{"compound": "unsupported (100) thin film of β-phase (C2/m) Ga₂O₃ with a thickness of 6 cation layers", "system": "indexed on a 12.2 × 3.0 × 5.8 Å cell, 2×1 cell, bare, doped with 2 Mg for Ga and 1 O vacancy per 35 Å² cell, dopants in the middle layers", "method": "one-shot HSE06 on r²SCAN+rVV10 orbitals and geometries", "remark": "not checked against measurements; the k-mesh can miss a band edge", "IE (higher-E_vac face) [eV]": 8.15, "ionization energy (IE) on the side with the lower vacuum energy [eV]": 8.00, "χ (face with higher E_vac) [eV]": 4.24, "EEA on the low-vacuum-level side of the slab [eV]": 4.09, "theoretical Eg (counting any surface states) [eV]": 3.92}
{"compound": "Pca2_1 HfO₂:(Al,Y) with 3.12% Al and 3.12% Y on the cation sublattice and 1.56% charge-compensating V_O on the O sublattice", "system": "stress-free, one quasi-random Hf30AlYO63 cell, lowest unconstrained path found for polarization reversal in 32 formula units", "method": "DFT (r2SCAN)", "remark": "not checked against measurements", "ferroelectric switching barrier [meV per formula unit]": 43.4}
{"compound": "tetragonal hafnium orthosilicate", "space_group": "I4₁/amd, tetragonal", "system": "yttrium–vacancy defect pair (Y(Hf)–v(O)), in its lowest form at each charge", "method": "DD-r²SCAN", "remark": "the pair may not be bound; not checked against measurements", "relaxation volume for q = -2, EF at the VBM [Å3]": 7.1, "Ω_rel for q = -2 with EF at the conduction-band minimum [Å3]": -0.7}
{"compound": "LaCl₃(10-10) surface", "system": "reaction La* + 3 Cl* + iPrOH(g) → La vacancy + LaCl2(OiPr)(g) + HCl(g) at a top La atom (originally bonded to 8 Cl), 1.96 nm² cell", "method": "HSE06-D3(BJ)//r²SCAN+rVV10", "remark": "r2SCAN+rVV10 missed its lab check on which materials etch", "energy of the overall reaction per atom removed [eV]": 5.52}